Computed values

Calculations on PtSn4 in No. 68 with rSCAN yield a density of states within about 0.2 eV of the Fermi level of 0.311 states/eV per atom.
With DFT (PBEsol), we obtain for SrBi3 in No. 221 (remark: doubtful) a density of states within about 0.2 eV of the Fermi level of 0.478 states/eV per atom and a mean Fermi velocity of 9.274 10⁵ m/s.
Calculations on TiWGe in No. 189 with WC yield a density of states within about 0.2 eV of the Fermi level of 0.876 states/eV per atom.
With DFT (r2SCAN), we obtain for YScFe4 in No. 216 (-1.5% isotropic strain within the (001) plane) a density of states within about 0.2 eV of the Fermi level of 0.741 states/eV per atom, a spin polarisation near the Fermi level of -15.21 % and a largest spin moment on one atom of 2.311 μB.
With rVV10, we obtain for WS3 in Pm-3m a density of states within about 0.2 eV of the Fermi level of 0.671 states/eV per atom and a mean Fermi velocity of 5.015 10⁵ m/s.
Calculations on HfZrTi2N4 in No. 47 (+0.8% isotropic strain within the (010) plane) with PW91 yield a density of states within about 0.2 eV of the Fermi level of 0.424 states/eV per atom.
With DFT (PBE), we obtain for HfZrN in No. 65 (-2.4% isotropic strain within the (100) plane) a density of states within about 0.2 eV of the Fermi level of 0.450 states/eV per atom and a mean in-plane stress, positive in tension of -10.77 GPa.
With DFT (LDA), we obtain for Ag6InPb in No. 123 a density of states within about 0.2 eV of the Fermi level of 0.281 states/eV per atom.